PET-MAD-S 1.6 (machine-learned potential) gives Si$_4$GeSn$_3$ (Cmm2, orthorhombic) (+3% biaxial strain parallel to (001)) an energy difference ΔE with respect to the unstrained lattice of 14.09 meV atom⁻¹ and a half-trace of the in-plane stress tensor (compression negative) of 2.879 GPa. r2SCAN gives rhombohedral perovskite lanthanum gallate (-3% axial strain in the [0001] direction) an energy difference ΔE with respect to the unstrained lattice of 9.938 meV atom⁻¹ and a uniaxial normal stress (compression negative) of -8.925 GPa. CHGNet 0.3.0 (machine-learned potential) gives YMoO$_3$ (Pnma, orthorhombic) (+2.4% axial strain in the [001] direction) (remark: not the ground state) an energy difference ΔE with respect to the unstrained lattice of 2.052 meV atom⁻¹ and a uniaxial normal stress (compression negative) of 2.160 GPa. r2SCAN gives B$_5$P$_3$Sb$_2$ (R3m, rhombohedral) (+3% biaxial strain parallel to (0001)) an energy difference ΔE with respect to the unstrained lattice of 25.69 meV atom⁻¹ and a half-trace of the in-plane stress tensor (compression negative) of 9.095 GPa. PET-OMAD-S (machine-learned potential) predicts that HfV$_3$P$_2$ (I4mm, tetragonal) (+0.75% biaxial strain parallel to (110)) has an energy difference ΔE with respect to the unstrained lattice of 1.958 meV atom⁻¹ and a half-trace of the in-plane stress tensor (compression negative) of 3.042 GPa. SevenNet-0 (machine-learned potential) predicts that VFeSb (P63/mmc) (-3% uniaxial strain along [1-100]) (remark: doubtful: the cells may differ in a second way, such as a distortion that only some of them made, so their differences needn't come from the stated change) has an energy difference ΔE with respect to the unstrained lattice of -16.38 meV atom⁻¹ and a uniaxial normal stress (compression negative) of 7.966 GPa. Stillinger-Weber (force field) gives Cd$_3$HgS$_2$Se$_2$ (R3m, rhombohedral) (+2% biaxial strain parallel to (10-10)) an energy difference ΔE with respect to the unstrained lattice of 7.253 meV atom⁻¹ and a half-trace of the in-plane stress tensor (compression negative) of 2.162 GPa. MS2 gives cubic cadmium telluride (-1.6% axial strain in the [110] direction) an energy difference ΔE with respect to the unstrained lattice of 0.791 meV atom⁻¹ and a uniaxial normal stress (compression negative) of -0.646 GPa. PET-OMAD-S (machine-learned potential) gives Ga$_5$Al$_2$P$_3$Sb$_4$ (R3m, rhombohedral) (+3% biaxial strain parallel to (0001)) an energy difference ΔE with respect to the unstrained lattice of 16.35 meV atom⁻¹ and a half-trace of the in-plane stress tensor (compression negative) of 3.385 GPa. PBEsol gives silver aluminum oxide (AgAlO$_2$) (P6$_3$/mmc, hexagonal) (+3% strain along [0001], no Poisson relaxation) an energy difference ΔE with respect to the unstrained lattice of 13.72 meV atom⁻¹ and a uniaxial normal stress (compression negative) of 13.20 GPa. PBEsol gives monoclinic ordered Cs₁.₅Rb₀.₅LiP (Pm) (-1.5% axial strain in the [100] direction) an energy difference ΔE with respect to the unstrained lattice of 0.203 meV atom⁻¹ and a uniaxial normal stress (compression negative) of -0.132 GPa. LDA predicts that CsRbTeF$_6$ (P3, trigonal) (+0.5% biaxial strain parallel to (0001)) has an energy difference ΔE with respect to the unstrained lattice of 0.135 meV atom⁻¹ and a half-trace of the in-plane stress tensor (compression negative) of 0.253 GPa. PET-OMat-S (machine-learned potential) gives magnesium cyanamide (MgCN$_2$) (R-3m, rhombohedral) (under +1.5% shear between [11-20] and [1-100]) an energy difference ΔE with respect to the unstrained lattice of 0.373 meV atom⁻¹ and a shear component of the stress tensor of 0.718 GPa. LDA gives InAlPSb (Pmm2, orthorhombic) (-1% biaxial strain parallel to (001)) an energy difference ΔE with respect to the unstrained lattice of 1.499 meV atom⁻¹ and a half-trace of the in-plane stress tensor (compression negative) of -0.919 GPa. PET-OMAD-S (machine-learned potential) predicts that Zr4CN (Cmmm) (+2% biaxial strain in the (010) plane, other dimensions held) has an energy difference ΔE with respect to the unstrained lattice of 15.48 meV atom⁻¹ and a half-trace of the in-plane stress tensor (compression negative) of 7.447 GPa. MACE-MPA-0 (machine-learned potential) gives HfO2 (P42/nmc) (+3% uniaxial strain along [001]) an energy difference ΔE with respect to the unstrained lattice of 7.167 meV atom⁻¹ and a uniaxial normal stress (compression negative) of 6.420 GPa.